DFT results

At the r2SCAN on r2SCAN+rVV10 geometries level, a surface Zr atom (bonded to 6 O, and to N of the adsorbate; 1.5 Å below the adsorbate-free surface's top heavy atom; one of 2 alike) beside the adsorbed product of the step O-H* + ZrCp(NMe2)3 → O-Zr(C5H5)(NMe2)2* + HNMe2 on monoclinic ZrO$_2$($\bar{1}$11) hydroxylated to 4.5 bridged OH groups/nm² (surface coverage 0.75 nm⁻²) (remark: the product may have lower forms) shows an atoms-in-molecules (AIM) charge on Zr in the ground state of 2.65 e, a Bader charge on Zr in the core-hole state, including the charge of the hole of 2.67 e and a peak-to-peak variation of the initial-state zirconium 3d5/2 shift among like atoms of 0.27 eV.
According to r²SCAN, Ti substituting for Hf in ordered Hf$_{0.5}$Zr$_{0.5}$O$_2$ (space group No. 7) (polar orthorhombic, layer-by-layer Hf/Zr ordering on (001), defect charge 0) has a QTAIM charge of a single Zr atom 4.0 Å away from the defect centre of 2.67 e and a QTAIM charge of a single O atom 4.4 Å away from the defect centre of -1.34 e.